DFT results

| formula | symmetry | theory | Li₂InAlSe₄–Li₂InAlS₄ mixing energy (I4̄2m endmembers as reference) [meV atom⁻¹] |
|---|---|---|---|
| Li2InAlSeS3 | Cm | r2SCAN+D3(BJ)-ATM | 2.888 |